We ran r2SCAN+rVV10 with HSE06 band edges on the strontium self-interstitial in AlSb3Sr3 (Cmce, no. 64) (remark: further charges may be stable) and found that its transition level above valence band (+2/+1) is 0.86 eV and its transition level below conduction band (+2/+1) is 0.16 eV.